First-principles data

ordered GaP0.5As0.5 (P2_1/m) by LDA => CBM effective mass 0.18 m0
Zn7S3Te4 (Imm2), neutral sulfur vacancy (site 2 of 2), pure-element reservoirs, 28-atom supercell by HSE06 => energy of formation 3.49 eV